1. HfCu3S4 (I-42m): r2SCAN+SOC calculated band gap 0.0 eV
2. In₂YKBr₆ (#146): PET-OMat-S (machine-learned potential) bulk modulus 12 GPa
3. SnTiZr$_{2}$ (P4/mmm): WC density of states within about 0.2 eV of the Fermi level 1.277 states/eV per atom, mean Fermi velocity 2.543 10⁵ m/s
4. GeSe$_{2}$ (P6$_{3}$mc): r2SCAN+rVV10 density of states within about 0.2 eV of the Fermi level 0.199 states/eV per atom
5. MnSi$_{4}$ (I4/mmm): PET-OMat-S (machine-learned potential) highest zone-centre vibration of the computed cell 414.3 cm⁻¹
6. InAl$_{3}$Te$_{4}$ (I$\bar{4}$2m): optB86b-vdW (remark: doubtful: it includes the strain energy of another functional's geometry) energy of mixing from InTe and AlTe in the I4/mcm structure 87.88 meV/atom
7. Zn$_{2}$Pb$_{2}$SSe$_{3}$ (R3m): evGW@r2SCAN calculated band gap 1.0 eV
8. Ga$_{4}$NAs$_{3}$ (Pmm2): r2SCAN meta-GGA (remark: without LO-TO splitting) highest zone-center phonon frequency 545 cm-1
9. Pt$_{2}$WTi$_{3}$ (P4/mmm): MACE-MPA-0 (machine-learned potential) shear modulus (Hill average) 62.79 GPa, Young's modulus (Hill average) 169.8 GPa, elastic constant C11 253.8 GPa, elastic constant C12 169.8 GPa, elastic constant C13 150.6 GPa, elastic constant C33 273.2 GPa
10. BiPbO$_{2}$F (P2$_{1}$/m), +1.5% uniaxial deformation along [001]: DFT (PBEsol) static dielectric constant 25
11. AlIrHfMg (F$\bar{4}$3m): PET-MAD-S 1.6 (machine-learned potential) bulk modulus 140 GPa
12. Zr$_{4}$Si$_{7}$Ge (Cm): PET-MAD-S 1.6 (machine-learned potential) bulk modulus 114 GPa
13. wurtzite GaN, +2% (10$\bar{1}$0) biaxial strain: DD-r2SCANH calculated band gap 3.1 eV; vs expt.: unstrained GaN (P63mc): band gap 3.4 eV (bulk)
14. In4AlAs2Sb3 (Imm2): DFT (PBEsol) lowest optical phonon at the zone centre (negative if imaginary) 32.10 cm⁻¹, mean lattice thermal conductivity at 300 K 7.328 W/(m K), mean lattice thermal conductivity at 300 K with a single isotope of each element 7.349 W/(m K)
15. MnCrNb$_{2}$ (Fm$\bar{3}$m), +2% uniaxial deformation along [001]: PET-OMat-S (machine-learned potential) volume 15 Å³/atom
16. SiO$_{2}$ (C222$_{1}$), strained +2.4% in shear between [100] and [010]: DD-r2SCANH calculated band gap 10.6 eV; vs expt.: unstrained SiO2 (quartz, P3121): band gap 9.0 eV (approximate)